DFT results

We ran DFT (PBE) on the (001) facet of Ru2GaBi [P21] (slab thickness = 5.1 Å) and found that its density of electronic states g(E) within roughly 0.2 eV on either side of the Fermi level is 0.647 states/eV per atom. When the point defect I_Te in BaCd2CTe [P3m1] (sublattice concentration 1/6) is calculated with DFT (PBE), the substitution energy E_sub is 0.32 eV.